Simulation summary

1. Co3Pt2Si10 (I4/mmm): PET-OMat-S (machine-learned potential) E_f -0.46 eV atom⁻¹